Simulation summary

| crystal | symmetry | theory | remark | E_mix (ref. Cr3MnSn2 and Cr3CoSn2, both P4mm) [meV atom⁻¹] |
|---|---|---|---|---|
| tetragonal Cr6MnCoSn4 intermetallic | I4mm, tetragonal | r2SCAN | doubtful: it includes the strain energy of another functional's geometry | -13.37 |